Computed values

Crystal & Symmetry & Case & Theory & Shortest Ir–As bond length, q = -1 [angstrom] & off-center distance of the Ir dopant, charge state -1 [angstrom] & Shortest Ir–As bond length, q = -2 [angstrom] & off-center distance of the Ir dopant, charge state -2 [angstrom] \\
\hline
ordered In$_{0.25}$Al$_{0.75}$As & #215 & Ir$_{Al}$, ordered alloy & DFT-HSE06 & 2.40 & 0.19 & 2.41 & 0.16 \\